Calculated properties

Within r²SCAN+rVV10, amorphous Ge34Te35Se31 (remark: a learned potential made the glass) is found to have a mean Born charge of Ge of 2.24 e, a mean Born charge of Se of -1.69 e and a mean Born charge of Te of -0.70 e.